First-principles data

In the lab, Mo (Im-3m) shows a C44 of 111 GPa (single crystal, 298 K). Calculations on Mo (Im-3m) with DFT (PBEsol) yield a c44 of 106.0 GPa. Measurements on unstrained NbN (WC type, P-6m2) find a = 2.95, c = 2.772 Å (N-deficient, NbN0.80-NbN0.90). Measurements on unstrained NbN (δ, cubic, Fm-3m) find a density of 8.3 g/cm³. Calculations on WC-type niobium nitride (P-6m2, #187) (-4.5% biaxial strain in the (0001) plane) with r2SCAN meta-GGA yield an a-axis lattice constant of 2.820 Å, a unit-cell parameter c of 2.928 Å, a theoretical density of 8.804 g/cm³, a mean nearest-neighbor separation of 2.190 Å, a shortest N–X distance (X in the first shell) of 2.190 Å and a longest N bond length in the first coordination shell of 2.190 Å. Calculations on P4PdZn (Pc, #7) with DFT (PBE) yield a direction-averaged hole mass mh (harmonic mean) of 0.726 m₀. With r2SCAN meta-GGA, we obtain for BaO6PbTi2 (Pmm2, #25) (+2% uniaxial strain along [001]) (remark: doubtful) a direction-averaged hole mass mh (harmonic mean) of 0.910 m₀. With DFT (PBE), we obtain for AgAl4 (I4/mmm, #139) a N(E) within ~0.2 eV of EF of 0.326 states/eV per atom. Calculations on HfPtSe4 (P2/m) with HSE03 (remark: doubtful) yield a theoretical smallest valence-to-conduction band gap at the same k-point of 1.028 eV. With PW91, we obtain for Cu12Sn2SiGe (Fmm2) (-2% biaxial strain in the (010) plane) a theoretical band gap of 0.00 eV. Calculations on MgHfH3 (Cmcm) with DFT (PBEsol) yield a theoretical density of 6.796 g/cm³, a mean nearest-neighbor separation of 1.959 Å, an a-axis lattice constant of 3.179 Å, a length of lattice vector b of 12.31 Å, a unit-cell parameter c of 5.141 Å and an average distance from the Hf site to its 7 nearest neighbors of 2.003 Å.